With r2SCAN, we obtain for RuAlO₃ (space group R32, no. 155) a computed band gap of 0.27 eV. With PBEsol, we obtain for Al₄Cu₄PSe₆Br (space group F-43m, no. 216) a shear modulus of 29 GPa and a Young's modulus of 77 GPa. Calculations on Bi12O16(AsO4) (space group I23) with r2SCAN+rVV10 yield a volume of 16.0 Å³/atom. With r2SCAN+rVV10, we obtain for MoNbSe(001) (space group P4/nmm, no. 129) a surface energy of 0.27 J/m2. With r2SCAN+rVV10, we obtain for As2S5 (space group Fdd2) a density of 2.67 g/cm³, an energy above competing phases of 65 meV/atom and a cohesive energy of 3.13 eV/atom. With r2SCAN+rVV10, we obtain for Cu2BeSnSe4 (space group I-4) an energy of formation of -0.48 eV/atom. Calculations on CdSnAs2 (space group P-4m2) with r2SCAN+rVV10 yield a net moment of 0.00 μB/atom. Calculations on OsRe₃ScHo (space group R3m, no. 160) with r2SCAN yield a volume of 17.6 Å³/atom.